Computed values

compound  symmetry  functional  remark  ratio of bulk modulus to shear modulus  longitudinal sound velocity [km s⁻¹]  transverse sound velocity [km s⁻¹]  vm [km s⁻¹]  Debye temperature (ΘD) [K]  theoretical minimum κL [W/(m K)]
SrMgPt2Al  I-4m2  r2SCAN  metallic, and in good metals electrons carry most of the heat  2.91  3.93  1.91  2.14  233  0.57
chalcopyrite BeSnAs2  -  r2SCAN  -  1.46  5.01  3.00  3.32  351  0.77
HfFe3B2  P6/mmm  r2SCAN  metallic, and in good metals electrons carry most of the heat  1.79  6.50  3.68  4.09  556  1.6
C18H26K2N2O4S4  P-1  r2SCAN+rVV10  -  1.80  4.34  2.46  2.73  374  1.1